{"formula": "Cu5 Pd3 Sn3", "sg": "Cm", "xc": "LDA", "remark": "doubtful: it includes the strain energy of another functional's geometry", "energy of mixing ΔE_mix (reference states: Pd8Sn3 and Cu8Sn3, both in space group C2/m) [meV/atom]": -61.20}
{"formula": "Cu3 Pd5 Sn3", "sg": "Cm", "xc": "PET-OMat-S (machine-learned potential)", "remark": "doubtful: the cell and its end members may not have kept one structure", "energy of mixing ΔE_mix (reference states: Pd8Sn3 and Cu8Sn3, both in space group C2/m) [meV/atom]": -49.45}